First-principles data

MACE-MPA-0 (machine-learned potential) run on ZnCdGaSc₃O₈ (R3m) finished: elastic tensor component C44 = 47.71 GPa, Poisson's ratio from the Hill-averaged bulk and shear moduli = 0.332, polycrystalline longitudinal elastic wave velocity v_l = 6.799 km s⁻¹, shear sound speed (polycrystalline) = 3.408 km s⁻¹, Debye characteristic temperature from elastic data = 490.9 K
SevenNet-l3i5 (machine-learned potential) run on Cd₂HgSSe₂ (I-4m2) finished: elastic tensor component C44 = 20.04 GPa, Poisson's ratio from the Hill-averaged bulk and shear moduli = 0.364, polycrystalline longitudinal elastic wave velocity v_l = 3.352 km s⁻¹, shear sound speed (polycrystalline) = 1.552 km s⁻¹, Debye characteristic temperature from elastic data = 169.4 K
SevenNet-0 (machine-learned potential) run on calcium nickel vanadium oxide (Ca₂NiVO₆) (P4/mmm) finished: elastic tensor component C44 = 59.26 GPa
DFT-PBE run on Cu (Fm-3m) finished: elastic tensor component C44 = 82.75 GPa [lab value: C44 = 75.4 GPa (cubic, single crystal, 298 K)]
SevenNet-l3i5 (machine-learned potential) run on Na2ZnTaO4 (P-6m2) finished: elastic tensor component C44 = 21.10 GPa, Poisson's ratio from the Hill-averaged bulk and shear moduli = 0.390
PET-OMat-S (machine-learned potential) run on Zr3Si3N8 (R-3m) finished: elastic tensor component C44 = 105.1 GPa, Poisson's ratio from the Hill-averaged bulk and shear moduli = 0.284, polycrystalline longitudinal elastic wave velocity v_l = 8.604 km s⁻¹, shear sound speed (polycrystalline) = 4.724 km s⁻¹, Debye characteristic temperature from elastic data = 700.8 K
MACE-MPA-0+D3(BJ) (machine-learned potential) run on Hf₂SnSiO₈ (I-4m2) finished: elastic tensor component C44 = 36.61 GPa, Poisson's ratio from the Hill-averaged bulk and shear moduli = 0.372, polycrystalline longitudinal elastic wave velocity v_l = 6.261 km s⁻¹, shear sound speed (polycrystalline) = 2.829 km s⁻¹, Debye characteristic temperature from elastic data = 413.6 K
SevenNet-l3i5 (machine-learned potential) run on HfSiC₂ (P6₃mc) finished: elastic tensor component C44 = 33.49 GPa
MACE-MPA-0 (machine-learned potential) run on Nb2TaCN2 (P3m1) finished: elastic tensor component C44 = 81.55 GPa, Poisson's ratio from the Hill-averaged bulk and shear moduli = 0.333, polycrystalline longitudinal elastic wave velocity v_l = 7.108 km s⁻¹, shear sound speed (polycrystalline) = 3.557 km s⁻¹, Debye characteristic temperature from elastic data = 531.3 K
PET-MAD-S 1.6 (machine-learned potential) run on tungsten iridium oxide (WIrO₆) (P4/mmm) finished: elastic tensor component C44 = 65.87 GPa
PET-OMAD-S (machine-learned potential) run on tantalum niobium molybdenum carbide (Ta₂NbMoC₂) (P3m1) finished: elastic tensor component C44 = 64.95 GPa, Poisson's ratio from the Hill-averaged bulk and shear moduli = 0.318, polycrystalline longitudinal elastic wave velocity v_l = 5.478 km s⁻¹, shear sound speed (polycrystalline) = 2.828 km s⁻¹, Debye characteristic temperature from elastic data = 398.0 K
DFT-PBEsol run on cadmium gallium sulfide (CdGa₂S₄) (Fd-3m) finished: elastic tensor component C44 = 48.53 GPa, Poisson's ratio from the Hill-averaged bulk and shear moduli = 0.353
MACE-MPA-0+D3(BJ) (machine-learned potential) run on SiSSe (P3m1), on the lattice of GeSSe finished: elastic tensor component C44 = 6.30 GPa, Poisson's ratio from the Hill-averaged bulk and shear moduli = 0.244
MACE-MPA-0 (machine-learned potential) run on calcium tantalum oxide (CaTa₂O₆) (P4₂/mnm) finished: elastic tensor component C44 = 55.21 GPa, Poisson's ratio from the Hill-averaged bulk and shear moduli = 0.299, polycrystalline longitudinal elastic wave velocity v_l = 6.292 km s⁻¹, shear sound speed (polycrystalline) = 3.371 km s⁻¹, Debye characteristic temperature from elastic data = 477.2 K
PET-OMat-S (machine-learned potential) run on TaCuAl2 (I4/mmm) finished: elastic tensor component C44 = 52.08 GPa, Poisson's ratio from the Hill-averaged bulk and shear moduli = 0.393
SevenNet-0 (machine-learned potential) run on ordered Cd₀.₂Hg₀.₈S (R3m) finished: elastic tensor component C44 = 7.15 GPa